Nb6FeSb2 (P-62m); HSE; theoretical bandgap 0.0 eV
C6H5ClN2O2 (Pc); LDA; theoretical minimum direct band gap 1.570 eV
InNi4 (Imma); MACE-MPA-0 (machine-learned potential); V/N 13 Å^3/atom
FeRb2O4 (Cmcm), AFM, alternating (001) planes; MS2; largest atomic spin magnetic moment 1.163 μB